Simulation summary

nitrogen incorporated in place of oxygen in the amorphous InGaZnO$_{4}$ network, at an O site originally bonded to Zn at 1.92 Å, Zn at 1.95 Å, In at 2.09 Å, Zn at 2.22 Å by HISS (remark: a learned potential made the glass; not checked against measurements, and a related check on crystals missed; one site in one model) -> ΔE for filling V_O with ½N$_{2}$ (q = 0 → -1, E$_{F}$ = E$_{CBM}$, negative if favorable) 0.20 eV, ΔE for filling V_O with ½N$_{2}$ (q = +2 → -1, E$_{F}$ = E$_{CBM}$, negative if favorable) -0.89 eV